intermetallic Pd3Au2Al4 [C2/m] / r2SCAN / Au-site Vzz: -1.96 ×10²¹ V/m² / Au quadrupolar asymmetry parameter ηQ: 0.20 / magnitude of e²qQ/h at the Au site: 25.9 MHz / highest nuclear quadrupole resonance frequency of gold: 13.0 MHz
potassium bromide K6Br5 [C2/m] / r²SCAN+rVV10 shifted to the HSE06 gap / calculated offset of the absorption onset above the band gap: 0.22 eV / direct optical absorption onset E_onset at 10 μm⁻¹: 1.04 eV / direct optical absorption coefficient α at λ = 589 nm: 25 per μm / ideal solar cell efficiency η (thickness L = 0.5 μm, direct absorption): 12.5 %
manganese scandium iridium oxide MnScIrO6 [P-31c], recoil-free γ-ray resonance absorption by iridium-193 / r2SCAN / iridium isomer shift referenced to metallic iridium: 0.01 mm/s / ΔEQ(Ir): 1.82 mm/s / Ir-site Vzz: 11.8 ×10²¹ V/m² / Ir quadrupolar asymmetry parameter ηQ: 0.00
barium cadmium ruthenium oxide Ba4CdRu3O12 [C2/m] / r²SCAN shifted to the HSE06 gap / direct optical absorption coefficient α at λ = 589 nm: 4.6 per μm
ZrCuGeAs [P4/nmm] / r²SCAN + SOC (remark: The undoped crystal's own electrons and holes change the coefficient by 10 μV/K or more up to 10²¹ per cm³ at 300 K, up to 10²¹ at 600 K and up to 10²¹ at 900 K, and the second set's often at heavier doping and lower temperature too. Those values, of which some even have their sign reversed, hang on the overlap, and on giving electrons and holes the same relaxation time. r2SCAN can close a real gap) / intrinsic Seebeck coefficient at 300 K with DOS scattering: 3 μV/K / intrinsic Seebeck coefficient at 600 K with DOS scattering: 6 μV/K
HfSe3/PtO2 bilayer / r²SCAN+rVV10 / dipole-induced potential step at the interface: -0.226 eV
strontium osmium oxide Sr2OsO5 [Pnma], recoil-free γ-ray resonance absorption by osmium-189 / r2SCAN / nuclear quadrupole coupling constant of osmium: 11.36 mm/s / Os-site Vzz: 15.9 ×10²¹ V/m²
Au2SbTe [R-3m], 197Au Mössbauer spectrum / r2SCAN / ΔEQ(Au): 0.01 mm/s / Au-site Vzz: 0.078 ×10²¹ V/m² / Au quadrupolar asymmetry parameter ηQ: 0.00
ZnInGaSeS3 [P1] / r2SCAN / root-mean-square displacement of zinc atoms along a at 298 K: 0.110 Å / rms displacement of Zn along the b axis at 298 K: 0.112 Å / root mean square atomic displacement (Zn, ∥ c, 298 K): 0.112 Å / root-mean-square displacement of indium atoms along a at 298 K: 0.102 Å / rms displacement of In along the b axis at 298 K: 0.101 Å / root mean square atomic displacement (In, ∥ c, 298 K): 0.107 Å
rhombohedral perovskite LaAlO3, Mg–Mg complex (Mg_Al–Mg_Al) / HSE06 (remark: the host may rearrange around Mg_Al–Mg_Al(+2); a level of Mg_Al–Mg_Al may be missing) / pairing energy for (Mg_Al-Mg_Al)^•• formed from Mg_Al^• + Mg_Al^• (energy released on pairing): 0.49 eV
Mg2VPd9 [P4/mmm] / r²SCAN + SOC / V orbital moment for magnetization along the c axis: 0.019 Bohr magnetons / V orbital moment for magnetization along the a axis: 0.018 Bohr magnetons
Cu3TaSe4(110)/ScVO4(101) / r²SCAN+rVV10 / interfacial work of separation: 0.45 J/m2
intermetallic ZrVPt6 [P4/mmm] / r²SCAN + SOC / MAE density: 0.31 MJ/m³ / magneto-crystalline anisotropy energy E_MCA: 0.24 meV per magnetic atom
BaRh2SnSb [P4/nmm] / r²SCAN + SOC / Sb orbital moment for magnetization along the c axis: 0.003 Bohr magnetons / Sb orbital moment for magnetization along the a axis: 0.002 Bohr magnetons
Rb2GaWF6 [Fm-3m] / r²SCAN + SOC / MAE density: -0.0005 MJ/m³ / magneto-crystalline anisotropy energy E_MCA: -0.0006 meV per magnetic atom
Sr2SnO4 [Cmce], Gd on Sr's site / r²SCAN with HSE06 band edges (remark: 4f levels left out) / (0/1+) thermodynamic transition level above the valence band edge: 4.58 eV / (0/1+) thermodynamic transition level below the conduction band edge: 0.02 eV
Ruddlesden-Popper Sr2HfO4, N replacing O, 4c site (0, 0.5, 0), most favorable growth conditions for this defect / r²SCAN with HSE06 band edges (remark: further charges may be stable; The perfect crystal gains by a distortion that a defect or a carrier set off in another calculation, so it is probably unstable at 0 K, and these numbers are for the undistorted form) / formation energy ΔEf with the Fermi level at the center of the bandgap: 1.03 eV
amorphous Sb15Ge9Se76 / a learned potential / average coordination number: 2.353
potassium silver selenide KAgSe2 [C2/c] / r²SCAN+rVV10 shifted to the HSE06 gap / direct optical absorption coefficient α at λ = 589 nm: 13 per μm
intermetallic Mg4Pt3Au [P4/mmm] / r2SCAN / Au-site Vzz: 9.97 ×10²¹ V/m² / Au quadrupolar asymmetry parameter ηQ: 0.00 / magnitude of e²qQ/h at the Au site: 132 MHz / highest nuclear quadrupole resonance frequency of gold: 66.0 MHz
amorphous Fe0.77Co0.11B0.12 / r2SCAN (remark: a learned potential made the glass) / Young's modulus of elasticity: 145.506 GPa
Ag2CdSiTe3Se [Cm] / r²SCAN+rVV10 / root-mean-square displacement of silver atoms along a at 298 K: 0.201 Å / rms displacement of Ag along the b axis at 298 K: 0.201 Å / root mean square atomic displacement (Ag, ∥ c, 298 K): 0.201 Å / root-mean-square displacement of cadmium atoms along a at 298 K: 0.161 Å / rms displacement of Cd along the b axis at 298 K: 0.152 Å / root mean square atomic displacement (Cd, ∥ c, 298 K): 0.171 Å
zircon (ZrSiO4), La–La complex (La_Zr–La_Zr) / HSE06 (remark: the host may rearrange around La_Zr–La_Zr(+1)) / total magnetization for charge state q = +1: 1 Bohr magnetons
ferroelectric orthorhombic ZrO2, C replacing Zr, Δμ at the growth limit of lowest defect ΔHf / r²SCAN with HSE06 band edges (remark: further charges may be stable) / E_form at the VBM (q = +4): -1.23 eV / E_form at the VBM (q = +3): -0.57 eV / E_form at the VBM (q = +2): 0.24 eV / E_form at the VBM (q = +1): 1.05 eV / E_form at the VBM (q = 0): 1.98 eV / E_form at the VBM (q = -1): 6.71 eV
iron gallium carbide Fe3GaC [R-3m] / r²SCAN + SOC / MAE density: 0.88 MJ/m³ / magneto-crystalline anisotropy energy E_MCA: 0.10 meV per magnetic atom
intermetallic Zr2Nb2Au [I4/mmm], recoil-free γ-ray resonance absorption by gold-197 / r2SCAN / ΔEQ(Au): -2.28 mm/s / Au-site Vzz: -21.5 ×10²¹ V/m² / Au quadrupolar asymmetry parameter ηQ: 0.00
intermetallic La2Y3Ir2 [C2/m] / r2SCAN / magnitude of e²qQ/h at the Ir site: 467 MHz / highest nuclear quadrupole resonance frequency of iridium: 257 MHz
In2S3 [Cmc21] / r²SCAN + SOC / intrinsic Seebeck coefficient at 900 K with DOS scattering: -912 μV/K
Ni4FeS4 [I-42m] / r2SCAN / Curie point temperature: 529 K
intermetallic AuZnIn2 [Amm2], recoil-free γ-ray resonance absorption by gold-197 / r2SCAN / ΔEQ(Au): 1.46 mm/s / Au-site Vzz: 13.7 ×10²¹ V/m² / Au quadrupolar asymmetry parameter ηQ: 0.25
lanthanum rhenium chloride La7ReCl12 [R-3] / r²SCAN+rVV10 / first-neighbor distance r(La–Re): 2.81 Å / first-neighbor distance r(La–Cl): 2.85 Å
Sn2O(SO4) [P-421c], Mn replacing Sn, crystallographic site 8e at (0.01, 0.16, 0.13), synthesis conditions most favoring the defect / r²SCAN with HSE06 band edges (remark: further charges may be stable) / formation energy ΔEf with the Fermi level at the center of the bandgap: 0.69 eV